Simulation summary

Crystal & Space group & Case & Theory & Result \\
\hline
Ca$_{2}$Cu$_{2}$Ga & Immm & pair: Cu Ga & a learned potential, in random cells that it relaxed and DFT didn't & ordering energy by a learned potential, in cells that it relaxed and DFT didn't 43 meV per atom \\
CuV$_{2}$O$_{6}$ & P-1 & - & r2SCAN+U & Young's modulus 74 GPa \\
NiTaO4 & I41md & (100) surface & r2SCAN & surface energy 0.8 J/m2 \\
Sr$_{3}$Nb$_{2}$O$_{8}$ & R-3m & - & r2SCAN, without spin-orbit coupling, over all directions & electron effective mass 0.46 m_e \\
MnCo2Al4 & R-3m & (11-20) surface & r2SCAN & work function 4.7 eV \\
TiGaAl$_{2}$ & P4/mmm & - & r2SCAN & formation energy -0.4 eV/atom \\
SrB$_{2}$O$_{4}$ & Pbcn & - & Boltzmann equation in r2SCAN & mean width of the phonons, as a share of their frequency, at 600 K by the Boltzmann equation in r2SCAN 10.87 % \\
BaPdGe$_{2}$ & Cmcm & - & linear response in r2SCAN & electron-phonon coupling λ 0.77 \\